DFT results

Task: estimate the r²SCAN+rVV10 result for WF6 adsorbed on fluorinated bixbyite In2O3(111) with 10.1 F per nm² (undissociated, 0.56 molecules/nm²) (remark: one of several forms of this termination; a bond of the surface opens).
Answer: deformation energy of the surface 0.89 eV, deformation energy of the adsorbate 1.78 eV, interaction energy of the deformed adsorbate and surface -3.77 eV and nonlocal dispersion term of the adsorption energy -0.36 eV

Q: What does r²SCAN+rVV10 give for ZnEt2 adsorbed on fluorinated anatase TiO2(001), with 4.7 terminal F per nm² (undissociated, 0.78 molecules/nm²) (remark: the real surface's reconstruction is left out)?
A: The deformation energy of the surface is 1.05 eV, the deformation energy of the adsorbate is 0.69 eV, the interaction energy of the deformed adsorbate and surface is -2.60 eV and the nonlocal dispersion term of the adsorption energy is -0.55 eV.